Compound	Space group	Functional	Result
C2H6ClCuSe	P21/c	r²SCAN+rVV10	hole mass (at 10° from c) 11 m_e; hole mass (at 10° from the normal to the bc plane) 14 m_e; hole mass (along b) 19 m_e
KLiSnAs2	C2/m	r²SCAN+rVV10 shifted to the HSE06 gap	refractive index at 589 nm (at 11° from c) 2.95; refractive index at 589 nm (along b) 3.04; refractive index at 589 nm (at 21° from a) 3.25